Computed values

MS2 gives Ni substituting for Co (next to 4 Co, 4 Cu and 4 Fe) in Fe2Co3Cu3 (P-4m2) (16.7% Ni) a DOS near EF (about ±0.4 eV) of 0.590 states/eV per atom, a spin polarisation in the vicinity of the Fermi level of -49.83 %, a net magnetic moment of the simulation cell (spin only) of 20.78 Bohr magnetons and a largest local magnetic moment (spin contribution) of 2.826 Bohr magnetons.

LAK predicts that Ti₈CN₃ (P4̄m2) has a DOS near EF (about ±0.4 eV) of 0.465 states/eV per atom.

r2SCAN+D3(BJ) predicts that ordered PtSe₁.₆Te₀.₄ (P3m1) has a DOS near EF (about ±0.4 eV) of 0.293 states/eV per atom.

HSE predicts that a W_{Mo} center (14-fold site) in Nb₄Mo₃Rh (Pmmm) (1 out of 12) has a DOS near EF (about ±0.4 eV) of 0.476 states/eV per atom.

rVV10 gives a neutral S vacancy (next to 2 Nb and 1 Ni) in NiNb2S6 (C2/m) (27-atom cell) a DOS near EF (about ±0.4 eV) of 0.306 states/eV per atom.

HSE gives a Li_{Pd} center (site 2 of 2) in D024 TiPd₃ (1 out of 36) a DOS near EF (about ±0.4 eV) of 0.321 states/eV per atom.

HISS gives Hf3Zr3CN5 (Pmm2) a DOS near EF (about ±0.4 eV) of 0.212 states/eV per atom.

GGA-PBEsol gives Sn₄Si₃Ge₅ (Cm) a DOS near EF (about ±0.4 eV) of 0.132 states/eV per atom, a Hill shear modulus of 36.49 GPa, an aggregate Young's modulus Y (VRH) of 91.31 GPa, a Hill-averaged Poisson ratio of 0.251 and a hardness (Vickers, empirical estimate) of 5.510 GPa.

r²SCAN predicts that Nb₄AlC₂ (Cmcm) has a DOS near EF (about ±0.4 eV) of 0.404 states/eV per atom.

HSE gives a Li_{Ni} center in B20 nickel monosilicide (P2₁3) (1 out of 16) a DOS near EF (about ±0.4 eV) of 0.268 states/eV per atom.

HSE gives a Re_{Ge} center (site 2 of 3) in IrGe₄ (P3₁21) (1 out of 24) a DOS near EF (about ±0.4 eV) of 0.243 states/eV per atom.

HSE gives a Cd_{Cu} center in LaNi₄Cu (F4̄3m) (1 out of 4) a DOS near EF (about ±0.4 eV) of 0.527 states/eV per atom.

BEEF-vdW gives La₆Sn₂Te₃S (P1̄) a DOS near EF (about ±0.4 eV) of 0.555 states/eV per atom.

GGA-PBEsol predicts that a neutral Cu_{V} center in V₂CuAl (P4/mmm) (32-atom supercell) has a DOS near EF (about ±0.4 eV) of 0.779 states/eV per atom.

r²SCAN predicts that La8GeTe4S3 (R-3m) has a DOS near EF (about ±0.4 eV) of 0.455 states/eV per atom.

r²SCAN predicts that Fe6GaSi (P4/mmm) has a DOS near EF (about ±0.4 eV) of 0.715 states/eV per atom, a spin polarisation in the vicinity of the Fermi level of -42.90 % and a largest local magnetic moment (spin contribution) of 2.595 Bohr magnetons.

vdW-DF-C09 predicts that a neutral V_{Ba} center (8-fold site) in ordered Ba₁.₅Ca₀.₅Mg (P4/mmm) (24-atom supercell) has a DOS near EF (about ±0.4 eV) of 1.096 states/eV per atom.

r2SCAN+SOC gives Ir6Zn5Ge (Cmmm) a DOS near EF (about ±0.4 eV) of 0.461 states/eV per atom.

GGA-PBEsol gives Hf₂Fe₃Al (P6₃/mmc) a DOS near EF (about ±0.4 eV) of 0.663 states/eV per atom, a spin polarisation in the vicinity of the Fermi level of 4.43 % and a largest local magnetic moment (spin contribution) of 1.439 Bohr magnetons.

r2SCAN+SOC gives a neutral Hf vacancy in HfTi2AlN (Cmcm) (30-atom cell) a DOS near EF (about ±0.4 eV) of 0.605 states/eV per atom.

WC gives PdAu₂Ag₅ (Pbam) a DOS near EF (about ±0.4 eV) of 0.289 states/eV per atom.

HSE predicts that a neutral In_{Sb} center (site 2 of 4) in Au₄In₃SnSb₄ (Cm) (36-atom supercell) has a DOS near EF (about ±0.4 eV) of 0.317 states/eV per atom.

GGA-PBEsol predicts that a Pt_{Ir} center in L10 VIr (1 out of 16) has a DOS near EF (about ±0.4 eV) of 1.033 states/eV per atom.

r2SCAN+SOC predicts that InAl₃N₃As (Pm) has a DOS near EF (about ±0.4 eV) of 0.042 states/eV per atom.

r²SCAN predicts that P substituting for Se in Cu3AsSe4 (P-43m) (1 in 16) has a DOS near EF (about ±0.4 eV) of 0.450 states/eV per atom.

GGA-PBEsol predicts that Sc₃MnC₃ (Cmcm) has a DOS near EF (about ±0.4 eV) of 0.544 states/eV per atom, a Hill shear modulus of 81.54 GPa, an aggregate Young's modulus Y (VRH) of 207.7 GPa, a Hill-averaged Poisson ratio of 0.273, an aggregate compressional wave velocity VP of 7.875 km/s and a S-wave velocity of the polycrystalline material of 4.398 km/s.

optPBE-vdW predicts that molybdenum monoarsenide (MoAs) (P3m1) has a DOS near EF (about ±0.4 eV) of 0.489 states/eV per atom.

r²SCAN predicts that HfVGe (Fmmm) has a DOS near EF (about ±0.4 eV) of 0.511 states/eV per atom.

TM gives a neutral V_{In} center in a sheet of InSb₂Se (36-atom supercell) a DOS near EF (about ±0.4 eV) of 0.365 states/eV per atom.

HSE predicts that a neutral Geᵢ center in Ca₃In₄Ge₂ (P31m) (27-atom supercell) has a DOS near EF (about ±0.4 eV) of 0.302 states/eV per atom.

r2SCAN+D3(BJ) gives a neutral Pt_{Nb} center in HfNbPtS₆ (P3m1) (36-atom supercell) a DOS near EF (about ±0.4 eV) of 0.217 states/eV per atom.

r²SCAN gives a neutral V_{Y} center in Y₃AgIn₅ (P31m) (27-atom supercell) a DOS near EF (about ±0.4 eV) of 0.385 states/eV per atom.